Calculated properties

1. V_O near the orthorhombic Hf0.5Zr0.5O2(100)/amorphous SiO2 interface, 3.0 Å into the orthorhombic Hf0.5Zr0.5O2 from interface 1, total charge +2, reaction: H in the O vacancy + H on a nearby anion → the vacancy + H2: r²SCAN + transition-state theory with a kT/h prefactor (remark: one path at one site in one model; not checked against measurements) common logarithm of the zero-point-corrected back-reaction rate in s⁻¹ at 125 °C 9.4, common logarithm of the zero-point-corrected back-reaction rate in s⁻¹ at 400 °C 11.0